Simulation summary

| Formula | Space group | System | Functional | Result |
|---|---|---|---|---|
| Pb1 Se2 Sn2 Te1 | No. 156 | - | DFT-r2SCAN | a 4.377 Å; crystal density 6.814 g/cm³ |
| Co$_6$Mg$_3$Al$_2$Si (cobalt magnesium aluminum silicide) | No. 71 | - | r2SCAN-L | DOS within ~0.4 eV of E$_F$ 0.508 states/eV per atom |
| intermetallic V$_4$Mn | No. 87 | - | DFT-HSE06 | volume 12 Å³/atom |
| intermetallic SrPtPb | No. 198 | - | SCAN+rVV10 | DOS within ~0.4 eV of E$_F$ 0.461 states/eV per atom |
| WNi$_2$Si$_3$ (tungsten nickel silicide) | No. 26 | biaxially strained by +0.75% in the (100) plane | optB88-vdW | DOS within ~0.4 eV of E$_F$ 0.267 states/eV per atom |
| intermetallic IrRhGa$_4$ | No. 123 | - | MS-B86bl | formation energy -0.4 eV atom⁻¹ |
| TiNbS (titanium niobium sulfide) | No. 129 | - | RPA@r2SCAN | formation energy -1.0 eV atom⁻¹ |
| Co3Ni5Al4 | P3m1 | - | PBEsol+DMFT | largest persistent d-electron local moment in the paramagnet 1.605 μB; max. instantaneous d moment 1.858 μB; quasiparticle mass renormalization 3.275 |